| compound | symmetry | functional | bulk modulus [GPa] |
|---|---|---|---|
| Sc4Pd4SnPb | P4/m | SevenNet-0 (machine-learned potential) | 100 |
| Cu2Ga6AsP3Te4 | Fmm2 | PET-MAD-S 1.6+D3(BJ) (machine-learned potential) | 64 |
| Sr2Te3Se3 | Cm | DFT-PBEsol | 39 |
| Sr2PdCuAs2 | P-6m2 | MACE-MPA-0 (machine-learned potential) | 60 |
| Cd3SnPb2As3Sb3 | Cm | DFT-PBEsol | 43 |
| Mg2Au2Ag3 | C2/m | EAM (force field) | 84 |
| Ta10W | C2/m | EAM (force field) | 201 |
| SrAg2GaSi | I4mm | PET-OMat-S (machine-learned potential) | 59 |
| MoGeSi | P4/mmm | PET-OMat-S (machine-learned potential) | 177 |
| PdAuNiSn2 | P3m1 | DFT-PBEsol | 129 |
| Ni2CuIn2 | P-3m1 | SevenNet-0 (machine-learned potential) | 121 |
| CoPd3Ni3 | R3m | MACE-MPA-0 (machine-learned potential) | 180 |
| FeCo2Ni4 | R3m | MACE-MPA-0 (machine-learned potential) | 197 |
| SrCa2Te3 | Immm | DFT-PBEsol | 39 |
| NiPd2Cd4 | I4/mmm | PET-OMat-S (machine-learned potential) | 86 |
| In3Al2N2P3 | R3m | DFT-PBEsol | 93 |